First-principles data

Crystal	Space group	System	Functional	Remark	Result	observed
V2TiHf2Se10	P-3m1, #164	-	r2SCAN+rVV10	-	density of electronic states g(E) within roughly 0.4 eV on either side of the Fermi level 0.379 states/eV per atom; spin polarization near EF 60.93 %; largest on-site spin moment 1.460 μ_B	-
CuYS2	C2/m, #12	-	HSE12s	-	electron band mass 0.81 m₀	-
Al3Ni	Pmmm, #47	biaxial ε∥ = +1.6%, (001) plane	WC	-	density of electronic states g(E) within roughly 0.2 eV on either side of the Fermi level 0.418 states/eV per atom; average electron speed at the Fermi level 7.387 10⁵ m/s	-
CaAu4P2	Cmmm	-	PBEsol	-	volume per atom 17.9 Å³/atom	-
Cd2PbSeTe2	Cm, #8	-	PBEsol	-	electron band mass 0.33 m₀	-
Pt2ZrVS8	P3m1, #156	-	PBEsol+DMFT	-	largest long-lived d-shell local moment in the paramagnetic state 1.107 μ_B; largest instantaneous d-shell magnetic moment 1.985 μ_B; quasiparticle mass enhancement 1.906	-
NiK2Br4	I4/mmm, #139	-	AM05	doubtful	E_f -1.22 eV atom⁻¹	-
ordered Ge0.25Sn0.75S1.25Te0.75	P3m1, #156	-	rev-vdW-DF2	-	density of electronic states g(E) within roughly 0.4 eV on either side of the Fermi level 0.440 states/eV per atom	-
TaVSSe3	P3m1	-	r2SCAN+rVV10	-	magnetization M 0.20 μB per atom	-
MgPbS2	P3m1, #156	same cell size and shape as PbCdS2	mBJ	-	calculated smallest direct gap 2.736 eV	-
Pt4Pd	C2/m, #12	+1% axial strain in the [010] direction	WC	-	density of electronic states g(E) within roughly 0.2 eV on either side of the Fermi level 1.875 states/eV per atom	-
Cu2CdSnTe4	I-42m	-	HSE06	-	calculated VBM–CBM gap 0.67 eV	-
C6H12N2PdS4	P-1, #2	-	r2SCAN+D3(BJ)	-	calculated VBM–CBM gap 2.31 eV	-
BiCu2Ca2Sb	P-4m2, #115	-	BEEF-vdW	-	calculated VBM–CBM gap 0.00 eV	-
anatase TiO2	-	strained +0.75% in shear between [001] and [110]	SCAN	-	calculated smallest direct gap 2.939 eV	unstrained TiO2 (anatase, I41/amd): smallest direct gap = 3.5 eV
Au2Ag5	I4/mmm, #139	biaxial ε∥ = -2%, (100) plane	HISS	doubtful: the k-mesh, or the interpolation on it, may be too coarse	density of electronic states g(E) within roughly 0.2 eV on either side of the Fermi level 0.198 states/eV per atom	-
Pb3MgSr2	Cm, #8	-	r2SCAN	-	B0 33 GPa	-
CuAlS2	P-4m2	-	GW (G₀W₀@HSE06)	-	calculated VBM–CBM gap 2.85 eV	CuAlS2 (chalcopyrite, I-42d): band gap = 3.49 eV (direct)
Ni2SrP2	I4/mmm, #139	biaxial ε∥ = +1.2%, (110) plane	WC	-	density of electronic states g(E) within roughly 0.2 eV on either side of the Fermi level 0.638 states/eV per atom	-
InCd2LiSe4	I-42m, #121	biaxial ε∥ = +3%, (001) plane	r2SCAN	-	volume per atom 28.1 Å³/atom	-
BaCaAg2As2	P-3m1	-	r2SCAN	-	E_f -0.91 eV atom⁻¹	-
Sn3MgO4	P4mm, #99	-	rev-vdW-DF2	-	electron band mass 0.49 m₀	-
Pd2AgCu3	P4/mmm	-	PBEsol	-	density of electronic states g(E) within roughly 0.4 eV on either side of the Fermi level 0.345 states/eV per atom	-
SiGe	I-4m2	-	PBEsol	-	density of electronic states g(E) within roughly 0.2 eV on either side of the Fermi level 0.356 states/eV per atom; average electron speed at the Fermi level 13.30 10⁵ m/s	-
ordered CrGe2Se0.5Te2.5	C2/m, #12	-	SevenNet-0 (machine-learned potential)	-	B0 46 GPa	-
Na2InBiI6	R3	-1% biaxial strain in the (0001) plane	r2SCAN	doubtful	electron band mass 0.60 m₀	-
SnCaBaO4	Cmc21, #36	same cell size and shape as BaSrSnO4	evGW0@r2SCAN	-	calculated smallest direct gap 4.676 eV	-
AlCo3Ti2	P4/mmm, #123	biaxial ε∥ = -0.75%, (001) plane	PBEsol	-	ε⊥ (normal to the (001) plane) 0.707 %	-
CCl2F3I	Cmce, #64	-	HSE06+D3(BJ)	-	calculated VBM–CBM gap 3.33 eV	-
Tl2NaSbO4	I-4	-	HSE06	-	calculated smallest direct gap 3.295 eV	-
Ti10ON	P-1, #2	+2% axial strain in the [001] direction	PBEsol	-	density of electronic states g(E) within roughly 0.4 eV on either side of the Fermi level 0.897 states/eV per atom; strain-induced change in total energy 3.590 meV per atom; longitudinal stress in uniaxial tension (+) or compression (−) 3.789 GPa	-
C7H13Cl2N	P212121, #19	under 0.5 GPa	PET-OMAD-S+D3(BJ) (machine-learned potential)	-	softest optical mode frequency at q = 0 (negative if unstable) 10.88 cm^-1	-